Computed values

## Sc8Te in I4/mmm
DFT (r2SCAN) results
E_form: -0.17 eV/atom

## As2Rh5Th in Immm, no. 71
DFT (r2SCAN) results
E_form: -0.74 eV/atom

## Cd2OS in I-42d
hybrid DFT (HSE06) results
E_form: -0.86 eV/atom

## Ge3Si in P-4m2, no. 115
DFT (r2SCAN) results
E_form: 0.01 eV/atom

## F12Pd4Rb3 in Im-3m, no. 229
r²SCAN+rVV10 results
E_form: -2.01 eV/atom

## Au6CaSr8 in R-3, no. 148, no spin
DFT (r2SCAN) results
E_form: -0.70 eV/atom

## TiTe5 in Cmcm
DFT (LDA) results
E_form: -0.36 eV/atom

## Br3Cl3GdK3 in R3, no. 146
r²SCAN+rVV10 results
E_form: -2.25 eV/atom

## sulvanite copper niobium sulfide in P-43m, no. 215
HSE06+D3 results
E_form: -0.62 eV/atom

## gray arsenic
r²SCAN+D4 results
E_form: 0.00 eV/atom
measured: As (yellow): formation enthalpy 14.6 kJ/mol, or 0.151 eV/atom (298 K)

## NbB3 in C2/c
DFT (r2SCAN) results
E_form: -0.52 eV/atom

## Hf2P7Ru12 in P-6, no. 174
DFT (r2SCAN) results
E_form: -0.76 eV/atom

## PbZn26O27 in F-43m
hybrid DFT (HSE06) results
E_form: -1.49 eV/atom

## Cd2SeTe2Zn in Cmc2_1, no. 36
DFT (r2SCAN) results
E_form: -0.63 eV/atom

## CdI2-type manganous iodide
optB86b-vdW results
E_form: -0.42 eV/atom
measured: formation enthalpy -59.3 kcal/mol (298 K)

## Hf3TiC4 in R-3m
DFT (r2SCAN) results
E_form: -1.03 eV/atom